Q: What does PBE give for GdH3O3(0001) surface in P63/m (9.1-Å-thick slab)?
A: The net moment is 1.00 μB/atom.

Q: What does PBE give for BaMn2P2(101) surface in I4/mmm (7.3-Å-thick slab)?
A: The net moment is 0.88 μB/atom.

Task: estimate the PBE result for a (001)-oriented film of FeMo2 (~13 Å slab cut parallel to {110} of the cubic parent structure, with Re occupying the outermost Mo sites).
Answer: net moment 0.78 μB/atom

Task: estimate the PBE result for Ag2Ru(111) surface in Fm-3m (7.2-Å-thick slab).
Answer: net moment 0.67 μB/atom